Calculated properties

Within PBEsol+DMFT, Na2MoCl4F2 (space group C2/m) is found to have a long-time d-shell moment in the paramagnet (maximum over sites) of 1.874 Bohr magnetons and a largest instantaneous d-electron local moment of 2.222 Bohr magnetons. A film with its surfaces parallel to the (0001) planes of Mn₂Ga₂Si (about 10 Å thick (on the ordered crystal's own axes), with Pb for the outermost Ga) was studied in PBEsol+DMFT, where its long-time d-shell moment in the paramagnet (maximum over sites) equals 1.996 Bohr magnetons and its largest instantaneous d-electron local moment equals 2.662 Bohr magnetons. ZrTi₂C₃ (space group I4/mmm) was studied in PBEsol+DMFT, where its long-time d-shell moment in the paramagnet (maximum over sites) equals 0.000 Bohr magnetons, its largest instantaneous d-electron local moment equals 1.480 Bohr magnetons and its quasi-particle mass in units of the bare band mass equals 1.028. Within PBEsol+DMFT, silicon replacing tin (SiSn) in D019 Fe₃Sn (16.7% Si) is found to have a long-time d-shell moment in the paramagnet (maximum over sites) of 2.022 Bohr magnetons and a largest instantaneous d-electron local moment of 2.441 Bohr magnetons.